{"formula": "tetragonal Ta2BeO6", "sg": "P4_2/mnm", "xc": "DD-r2SCANH with spin-orbit coupling", "energy by which the lowest direct gap exceeds the band gap with the DD-r2SCANH functional [eV]": 0.00}
{"formula": "rhombohedral Ti4Hg3SrO12", "sg": "R-3", "xc": "DD-r2SCANH with spin-orbit coupling", "energy by which the lowest direct gap exceeds the band gap with the DD-r2SCANH functional [eV]": 0.00}
{"formula": "orthorhombic TiSeO4", "sg": "Pna2_1", "xc": "DD-r2SCANH with spin-orbit coupling", "energy by which the lowest direct gap exceeds the band gap with the DD-r2SCANH functional [eV]": 0.00}
{"formula": "orthorhombic Re2CrCa2O12", "sg": "Pba2", "xc": "DD-r2SCANH with spin-orbit coupling", "energy by which the lowest direct gap exceeds the band gap with the DD-r2SCANH functional [eV]": 0.00}